formula & space group & case & method & result \\
\hline
Ag$_{3}$BiTe$_{4}$ & C2/m, #12 & - & LAK & electronic density of states near the Fermi level (within about 0.2 eV) 0.363 states/eV per atom \\
Ba$_{2}$Ag$_{6}$SnPb & Amm2, #38 & - & SevenNet-0 (machine-learned potential) & bulk modulus B 41 GPa \\
AgSnSb & F$\bar{4}$3m, #216 & +2.25% axial strain along [001] at fixed cross-section & vdW-DF2 & softest optical mode frequency at q = 0 (negative if unstable) -38.79 1/cm \\
Hg$_{2}$Cu$_{3}$S$_{3}$Te$_{2}$ & R3m, #160 & - & MACE-MPA-0 (machine-learned potential) & arithmetic mean of the Voigt and Reuss shear moduli 11.98 GPa; Young's modulus E in the Hill approximation 33.21 GPa; C$_{11}$ 58.30 GPa; C$_{12}$ 40.47 GPa; C$_{13}$ 38.35 GPa; C$_{33}$ 97.30 GPa \\